Q: What does SevenNet-0 (machine-learned potential) give for a neutral S antisite on the Se site in SnNbS₂Se₂ (P3̄m1) (24-atom cell, from the pure elements) (remark: doubtful: it includes the strain energy of another functional's geometry)?
A: The formation energy is -0.25 eV.

Task: estimate the r2SCAN+rVV10 result for a neutral Se antisite on the Pb site in PbMgSSe (P6̄m2) (32-atom cell).
Answer: calculated widest gap near the Fermi level 0.861 eV and calculated gap between filled and empty levels 0.861 eV

Q: What does SevenNet-l3i5 (machine-learned potential) give for NiPtO3 (R-3) (remark: not the ground state)?
A: The lowest optical phonon at the zone centre (negative if imaginary) is 133.4 cm⁻¹.

Q: What does LDA give for Al₂RhNb(110) (P4/mmm) (8.3 Å film)?
A: The work function is 4.59 eV.

Task: estimate the r2SCAN result for Sn₃AuSb(100) (P2₁/c) (9.6 Å film).
Answer: density of states within about 0.2 eV of the Fermi level 0.463 states/eV per atom

Q: What does HSE06 give for the (010) surface of Rb2PdO2 (Cmc21) (16.8 Å film)?
A: The mean distance to the nearest neighbour is 2.317 Å, the distance between the film's outermost nuclei is 15.22 Å and the shortest distance between two atoms is 2.043 Å.

Task: estimate the PBEsol result for GaMn₂W (Fm3̄m).
Answer: density of states within about 0.2 eV of the Fermi level 0.788 states/eV per atom, mean Fermi velocity 2.153 10⁵ m/s, spin polarisation near the Fermi level -66.18 % and largest spin moment on one atom 0.559 μB

Q: What does LDA give for Mg3Y3PtCu2 (P-62m)?
A: The calculated band gap is 0.00 eV.

Q: What does HSE06 give for a neutral Sc antisite on the Zr site in InZr₂ScN (P4/mmm) (30-atom cell)?
A: The density of states within about 0.4 eV of the Fermi level is 0.485 states/eV per atom.

Q: What does r2SCAN give for MnHf₆P₂ (P6̄2m)?
A: The density of states within about 0.4 eV of the Fermi level is 0.640 states/eV per atom, the spin polarisation near the Fermi level is 0.07 % and the largest spin moment on one atom is 1.853 μB.

Task: estimate the PBEsol result for a neutral N monovacancy (site 3 of 3) in CuFeK₂C₆N₆ (P1̄) (32-atom cell).
Answer: mean outward shift of the defect site's first shell of neighbours 0.107 Å and largest shift of a host atom 0.703 Å

Q: What does N12 give for a neutral Al antisite on the Ti site (3-fold site) in AlMoTi₂C₂ (P6₃mc) (48-atom cell)?
A: The density of states within about 0.4 eV of the Fermi level is 0.363 states/eV per atom.

Task: estimate the HISS result for a sheet of Ta2CrS5Se (Cm) (1 layer).
Answer: density of states within about 0.2 eV of the Fermi level 0.215 states/eV per atom, spin polarisation near the Fermi level -100 % and largest spin moment on one atom 2.816 μB

Q: What does r2SCAN+SOC give for PtRhScY(110) (P4mm) (9.4 Å film)?
A: The surface energy is 1.28 J/m2.

Q: What does PBEsol give for Rh₂NdB₂C (I4/mmm)?
A: The magnetic moment is 0.50 μB/atom.

Task: estimate the HSEsol result for AlPd₃Pt₄ (Fmmm).
Answer: density of states within about 0.4 eV of the Fermi level 0.722 states/eV per atom

Task: estimate the r2SCANh result for MgAg2InF7 (Imma).
Answer: calculated widest gap near the Fermi level 2.938 eV and calculated gap between filled and empty levels 2.938 eV

Q: What does r2SCAN give for CuPdBa₂P₂ (P6̄m2) (remark: doubtful)?
A: The density of states within about 0.4 eV of the Fermi level is 0.287 states/eV per atom.

Task: estimate the HISS result for MoNbTa₂B₄ (Amm2).
Answer: density of states within about 0.4 eV of the Fermi level 0.247 states/eV per atom

Q: What does TPSS give for In₃Hg₂Li₃Se₈ (P4̄) (remark: doubtful: it includes the strain energy of another functional's geometry)?
A: The formation energy is -0.72 eV/atom.

Task: estimate the PET-OMat-S (machine-learned potential) result for Co substituting for Pt in TaMoRu3Pt3 (P-6m2) (1 in 9).
Answer: substitution energy 0.53 eV

Task: estimate the r2SCAN+D3(BJ)-ATM result for Bi₂MgSr₂(110) (Cmc2₁) (14.1 Å film).
Answer: electron affinity 2.30 eV

Q: What does PBEsol give for InAgSr(101̄0) (P6̄2m) (20.2 Å film)?
A: The work function is 2.66 eV.

Q: What does HSEsol give for Zn₂Au₅Pt (R3m) (middle pair) (remark: doubtful)?
A: The density of states within about 0.4 eV of the Fermi level is 0.288 states/eV per atom.